TaTiGe2Si2 (space group F222), -1.6% isotropic strain within the (001) plane by LDA → longest distance from Ta to its first shell of neighbours 2.770 Å, strain normal to the (001) plane 0.711 %